{"formula": "CoPtGeSi", "sg": "No. 6", "xc": "LDA (VWN)", "mean density of states in a window of roughly ±0.2 eV centred on EF [states/eV per atom]": 0.237}